r²SCAN+rVV10 run on bare Ru(0001), surface Ru atom (bonded to 9 Ru, and to Zn of the adsorbate; level with the adsorbate-free surface's top heavy atom; one of 3 alike) beside the adsorbed product of the step ZnEt* → Zn* + Et* (earlier: ZnEt2 dissociates at its bond to Et), coverage 0.99 per nm² (remark: the product may have lower forms) finished: shortest bond length Ru-Ru = 2.56 Å, longest bond length Ru-Ru = 2.81 Å, bond length Ru-Zn (to the adsorbate) = 2.55 Å